Calculations on ScZr₂P₃ (scandium zirconium phosphide) (Pnma) with DFT (r2SCAN) yield a mean atoms-in-molecules (AIM) charge on Sc of 1.66 e, a mean atoms-in-molecules (AIM) charge on Zr of 1.79 e and a mean atoms-in-molecules (AIM) charge on P of -1.74 e.

With r2SCAN+rVV10, we obtain for CsLiGaI₃ (cesium lithium gallium iodide) (P2₁/m) a mean atoms-in-molecules (AIM) charge on Cs of 0.82 e, a mean atoms-in-molecules (AIM) charge on Li of 0.89 e, a mean atoms-in-molecules (AIM) charge on Ga of 0.55 e and a mean atoms-in-molecules (AIM) charge on I of -0.75 e.

With DFT (r2SCAN), we obtain for Sc2ZrFe (Cmcm) a mean atoms-in-molecules (AIM) charge on Sc of 1.22 e, a mean atoms-in-molecules (AIM) charge on Zr of -0.08 e and a mean atoms-in-molecules (AIM) charge on Fe of -2.36 e.

Calculations on CaGa₂Sb₂ (calcium gallium antimonide) (R3̄m) with r2SCAN+rVV10 yield a mean atoms-in-molecules (AIM) charge on Ca of 1.41 e, a mean atoms-in-molecules (AIM) charge on Ga of 0.31 e and a mean atoms-in-molecules (AIM) charge on Sb of -1.02 e.